Calculated properties

Compound & Symmetry & Case & Functional & Remark & net magnetic moment μ [μ_B/atom] \\
\hline
InCoF6 & R-3 & - & DFT (r2SCAN) & - & 0.50 \\
Ni$_3$Cu & Pmmn & - & DFT (r2SCAN) & - & 0.47 \\
Ir5CoAl4 & P4/mmm & - & DFT (LDA) & - & 0.26 \\
VHf$_2$SeS$_5$ & Cm & pressure: 1 GPa & rVV10 & - & 0.11 \\
SrCoPdO$_6$ & P$\bar{3}$1m & +1% strain applied along the [0001] axis & DFT (PBEsol) & doubtful: a missing or small moment may come from starting with too little spin, or none & 0.22 \\
CrCo$_2$PdN & P4/mmm & - & hybrid DFT (HSE06) & - & 1.33 \\
Fe3Au2 & P4/mmm & on the lattice of Fe3Ni2 & DFT (PBEsol) & - & 1.10 \\
NpPd$_2$Si$_2$ & I4/mmm & +3.6% (110) biaxial strain & AM05 & not the ground state & 0.75 \\